Calculated properties

At the PET-OMat-S (machine-learned potential) level, V_{F}^{0} in ReO3-type aluminum fluoride (Al-rich environment, 32 atoms per supercell) shows a ΔEf of 2.11 eV.
According to LAK, V_{Ni}^{0} (site 1 of 2) in tetragonal intermetallic Ni3Fe [I4/mmm] (Ni-rich environment, 32 atoms per supercell) (remark: doubtful: it includes the strain energy of another functional's geometry) has a ΔEf of 1.19 eV.